r²SCAN+rVV10 gives one Ar atom in a-C:H network whose H atomic fraction is 36% (represented by C96H54) (remark: not checked against measurements; the glass is a bond-switching model) a permeation energy barrier ΔE_perm (top of the easiest pathway through the glass, with the free gas as zero), median value for 5 cells of 2.07 eV, a permeation barrier height ΔE‡ + ΔZPE (highest point of the easiest path through the glass minus the free gas, median of 5 cells) of 2.09 eV, a median diffusion barrier over 5 cells (highest point on the lowest-barrier path through the glass, relative to the lowest-energy site) of 2.05 eV and an E_top − E_site for diffusion, ZPE included (highest point of the easiest path through the glass above the lowest-energy site, 5-cell median) of 2.07 eV. r²SCAN on r²SCAN+rVV10 geometries predicts that one Ar atom in amorphous ZrO2 (at one cell's bottleneck, in a ring of 5 Zr and 5 O atoms, centred 1.39 Å from the nearest atom of the undisturbed glass, closest contact Ar to O 2.55 Å) (remark: not checked against measurements; a learned potential made the glass; bonds of the glass change; a lower path may be missing) has an ETS − E_gas for permeation (TS: highest point of the easiest path through the glass, gas: free-gas reference state) of 5.83 eV and a bottleneck energy of the easiest diffusion path through the glass, relative to the most stable site of 3.64 eV.